First-principles data

Q: What does r²SCAN+rVV10 give for a surface N atom (bonded to 2 H and 2 Si; donating 2 H bonds to O; 1.3 Å below the adsorbate-free surface's top heavy atom) beside intact adsorbed AlMe2Cl on β-Si3N4(0001) with 6.0 OH and 6.0 NH per nm² (coverage 0.67 per nm²) (remark: the surface is metastable, as it has a lower form; a bond of the surface opens)?
A: The smallest bonded N–H distance is 1.03 Å, the largest bond length d(N–H) is 1.06 Å, the bond distance R(N–Si) is 1.82 Å and the r(H···O) of the shortest donated H-bond is 1.63 Å.